Calculated properties

Formula	Symmetry	System	Method	Result
B3V2	Cmcm	dilute Os impurity	r2SCAN	solution energy of Os on the V site 0.17 eV; solution energy of Os on the V site at saturation 0.30 eV; ΔV per Os-for-V substitution 1.5 Å³
(211) B4VY surface	Pbam	-	r²SCAN+rVV10	surface energy σ 2.72 J m⁻²
(001) Co3Fe2Ge surface	Immm	-	r2SCAN	work function Φ 4.67 eV
C2CoSc	P4/nmm	-	r2SCAN	degree of elongation of the equilibrium particle shape 1; degree of flatness of the equilibrium particle shape 1; mean specific surface energy of the Wulff polyhedron 1.68 J m⁻²; formation energy of a 5 nm nanoparticle -0.204 eV atom⁻¹; sphericity Ψ of the equilibrium particle shape 0.88